Computed values

[DFT-r2SCAN] hexagonal TiB₂ [#191], diffusion of interstitial F, highest TS for 2D diffusion in the (001) plane, F coordination: 2 B + 2 Ti: lower vibrational energy ħω of F perpendicular to the migration path (host atoms fixed) = 38 meV, higher vibrational energy ħω of F perpendicular to the migration path (host atoms fixed) = 86 meV